First-principles data

* antipolar orthorhombic (Pbca) Hf0.5Zr0.5O2 with Mg on 3.12% of the cation sites and compensating vacancies on 1.56% of the O sites, clamped to the polar phase's (001) plane at -3% biaxial strain, in its own lowest orientation, one quasi-random Zr16Hf15MgO63 cell: DFT (LDA) (remark: not checked against measurements) shortest edge of the pseudocubic cell 4.846 Å, middle edge of the pseudocubic cell 5.032 Å, longest edge of the pseudocubic cell 5.237 Å
* hydrogen in-diffusion at Ir(111), most weakly bound H adatom at a coverage of 15.5 atoms/nm² (9 per cell), the rest remaining adsorbed, from its most stable surface site to its most stable subsurface site within 2.15 Å of the surface: r2SCAN+rVV10 on rescaled rev-vdW-DF2 geometries (remark: not checked against measurements; a lower route may have been missed) overall barrier (without zero-point energy) 1.11 eV
* amorphous Al2O3 film with Mo(110) top and bottom electrodes and 6.2 × 10¹⁴ cm⁻² of extra oxygen, Al atom (bonded to 4 O at 1.77 to 1.82 Å; 2.1 Å from the defect's centre; 2.5 Å into the amorphous Al2O3 from the electrode's outer plane) at an O vacancy (3.9 Å into the amorphous Al2O3 from the electrode's outer plane) in a stack: r2SCAN ΔSCF (remark: atoms' shifts narrowly missed their lab check; one small model of the interface; the stack has a lower, rebuilt form; includes a wider rearrangement of the stack; the frozen core made Al's shifts 12% off in test molecules) core-level Al 2p binding-energy shift (relative to the same atom without the defect) 0.29 eV
* clean NiAl(110) surface, surface Al atom (bonded to 6 Ni and 4 Al, and to Cl of the adsorbate; level with the adsorbate-free surface's top heavy atom) beside reacted SiHCl3 (split into Cl2HSi (on Ni) and Cl (on Al and Ni)), adsorbate coverage of 1.08 per nm²: RPBE ΔSCF on r2SCAN+rVV10 geometries (remark: its lab check passed, but had no case like this; other products may be lower) core-level Al 2p3/2 binding-energy shift (relative to the substrate's own line) 0.49 eV
* (2×1)-reconstructed Si(100) carrying one F on every dimer atom, etch step (*Si)2(*SiF)SiF + F2(g) → (*Si)(*SiF)SiF2 + *SiF (F2 breaking the Si-Si back bond), 1.18 nm² surface cell: r2SCAN+rVV10 (remark: not checked against measurements) reaction energy (from the separated reactants to the product) -7.22 eV
* bare W(110) vs. amorphous Si3N4 (4.3 nm⁻² NH2, 4.3 nm⁻² NH), initial uptake of tetrakis(dimethylamido)hafnium after the inhibitor methanesulfonic acid (100 Pa; a full layer wherever it stays), precursor partial pressure 10 Pa: transition-state theory on r2SCAN+rVV10 (no better than guessing on published processes) (remark: this method missed its lab check on sticking probabilities; first steps on ideal surfaces, not a film's selectivity; one patch of a glass that a learned potential made; the limits are for a further step that takes 1 s or no time; the slab has a lower form; this approach missed its lab check on selectivity; uptake on Si3N4 is rough; uptake on W(110) is rough) lower limit of log10 of the uptake rate on W(110) over that on Si3N4 (150 °C) -21.4, lower limit of log10 of the uptake rate on W(110) over that on Si3N4 (250 °C) -17.4, upper limit of log10 of the uptake rate on W(110) over that on Si3N4 (150 °C) 9.8, upper limit of log10 of the uptake rate on W(110) over that on Si3N4 (250 °C) 7.8
* first intermediate in the aqueous cleavage of the Si-As bond of Si(OH)3-AsH2 (a cluster model of arsenic-doped silicon) by water, 3 further explicit waters, in pure water, associative path; at this point: adduct: B3LYP-D4/C-PCM Si-As distance (bond to the leaving group) 2.384 Å
* Cr + Rh system (two neutral atoms in free space), zero of energy at infinitely separated atoms, lowest electronic state obtained: scalar-relativistic CCSD(T) (remark: not checked against measurements; less sure, as one determinant describes the pair poorly) interaction energy (1.6 Å apart) 1.993 eV, interaction energy (1.8 Å apart) -1.058 eV, interaction energy (2 Å apart) -1.626 eV
* the reaction RuO(tmm)* → Ru(tmm)* + O* on Ru(10-15), tmm: trimethylenemethane: rev-vdW-DF2 (remark: this method puts whole depositions too far uphill) reaction energy (each species adsorbed separately) -0.03 eV
* Rh(C2H5)* → Rh* + C2H5* step on aluminum/rhodium-terminated RhAl(110): r2SCAN+rVV10//rev-vdW-DF2 (remark: this method puts whole depositions too far uphill) reaction energy (each species adsorbed separately) 0.54 eV
* single Ti adatom on suspended single-layer 1H-MoS2 in which one vertical S pair is replaced by O, adsorption minimum, periodically repeated 81-atom sheet: r2SCAN+rVV10 highest filled level relative to the vacuum (on the atom's side) -4.48 eV, lowest empty level relative to the vacuum (on the atom's side) -4.09 eV
* F adsorbed on clean InP(110), coverage 4.1 nm⁻², removal of one surface atom as In(g), 1.47 nm² surface cell: r2SCAN+rVV10 (remark: not checked against measurements; a rebuilt layer, which a real surface needn't reach; an upper bound) removal energy (at the easiest site found, with any ligands taken from the surface) 5.21 eV
* TiN(111) surface with a full O monolayer at bulk-continuation N sites, one in three O present as O-H, inhibitor layer of butylphosphonic acid (bound by BuPO3H2 → BuPO3H2*), lateral cell area 1.62 nm², 0.6 molecules per square nanometre: r2SCAN+rVV10 fraction of the surface covered by the molecules' van der Waals spheres 0.25, diameter of the widest opening 8.9 Å, mean height of the molecules' top atoms above the surface 4.7 Å
* bixbyite indium sesquioxide (space group Ia-3), O-Zr pair (O_i–Zr_In), charge state +1, at the In site coordinated by 6 O at 2.13–2.23 Å: DFT (r2SCAN) (remark: such values missed their lab check, which had only other elements) initial-state In 3d binding-energy shift from the perfect crystal (one atom 3.0 Å from the defect's centre) 0.52 eV, initial-state In 3d binding-energy shift from the perfect crystal (one atom 3.2 Å from the defect's centre) 0.25 eV, initial-state In 3d binding-energy shift from the perfect crystal (one atom 3.4 Å from the defect's centre) 0.39 eV, initial-state In 3d binding-energy shift from the perfect crystal (one atom 3.6 Å from the defect's centre) 0.42 eV
* Rh (space group Fm-3m), He trapped at a vacancy, vacancies in equilibrium, under 1 bar of He, if no compound forms: RPBE on rescaled r2SCAN geometries (remark: not checked against measurements) log10 of the solubility in He atoms per host atom (100 °C) -51.9, log10 of the solubility in He atoms per host atom (400 °C) -31.5, log10 of the solubility in He atoms per host atom (800 °C) -22.0
* a free-standing (110) film of 4 cation layers cut from non-polar orthorhombic (Pbcn) ZrO2, indexed on a 5.0 × 5.6 × 5.2 Å cell, bare: HSE06 on r2SCAN+rVV10 geometries (remark: not checked against measurements) energy of the crystal that it was cut from relative to the bulk monoclinic (P21/c) phase 112.1 meV per cation